When Rh on Zr's site in monoclinic ZrO2 in P21/c (charge -2, spin 1/2, about C1 symmetry, nucleus: O with 3 Zr at 2.08 to 2.15 Å, 2.85 Å from the atom with the most spin) is calculated with r²SCAN on HSE06 geometries (remark: this charge is never the stable one; in a test radical the isotropic part was over 25% off the all-electron value), the isotropic ¹⁷O hyperfine coupling a is -3.80 MHz and the axial ¹⁷O hyperfine coupling b (A∥ = a + 2b) is -1.03 MHz. We ran r²SCAN on HSE06 geometries on a pair made of a Sc dopant on a Hf site and a Ta dopant on a Hf site (Sc_Hf–Ta_Hf) in monoclinic hafnia (charge -1, spin 1/2, about C1 symmetry, nucleus: O with 1 Hf at 2.01 Å, 1 Ta at 2.02 Å and 1 Sc at 2.15 Å, 2.02 Å from the atom with the most spin) (remark: in a test radical the isotropic part was over 25% off the all-electron value) and found that its isotropic ¹⁷O hyperfine coupling a is 0.92 MHz and its axial ¹⁷O hyperfine coupling b (A∥ = a + 2b) is -3.24 MHz. We ran DD-PBE0 on HSE06 geometries on La on Al's site next to interstitial Cu in alpha-Al2O3 in R-3c (charge 0, spin 1/2, about C1 symmetry, nucleus: O with 3 Al at 1.77 to 1.87 Å and 1 La at 2.18 Å, 2.38 Å from the atom with the most spin) (remark: this charge is never the stable one) and found that its isotropic ¹⁷O hyperfine coupling a is -100 MHz, its axial ¹⁷O hyperfine coupling b (A∥ = a + 2b) is -10.9 MHz, its quadrupole coupling eQVzz/h of ¹⁷O is 3.37 MHz and its net spin on the atom (in its Voronoi cell) is 0.083 electrons. When a Br dopant on an O site (Br_O) in beta-gallium(III) oxide (charge +2, spin 1/2, on the O site with 3 Ga at a mean 1.91 Å, about C1 symmetry, nucleus: O with 3 Ga at 1.85 to 1.92 Å, 2.82 Å from the atom with the most spin) is calculated with HSE06 (remark: this charge is never the stable one), the isotropic ¹⁷O hyperfine coupling a is -6.46 MHz, the axial ¹⁷O hyperfine coupling b (A∥ = a + 2b) is -5.10 MHz, the quadrupole coupling eQVzz/h of ¹⁷O is 6.88 MHz, the field-gradient asymmetry η is 0.20, the net spin on the atom (in its Voronoi cell) is 0.027 electrons and the net s spin on the atom (in its PAW sphere) is 0.001 electrons.